Simulation summary

HISS predicts that an O interstitial near the Al2O3/GaN(0001) interface (0.0 Å into the GaN from interface 2, the N face, (000-1), of GaN against Al2O3, bonded to 3 Ga at charge +2, bonded to 3 Al at charge -2) (remark: one site in one model; includes a wider rearrangement of the stack; the defect moves or rebonds away from this site; not converged with the cell's size; its depth differs with its charge; the same calculation in HSE06 missed its lab check) has an effective correlation energy U_eff at charge state 0 of 1.42 eV.